Task: estimate the WC result for RuIr in P-3m1 (remark: doubtful: it includes the strain energy of another functional's geometry).
Answer: ΔEf -0.02 eV/atom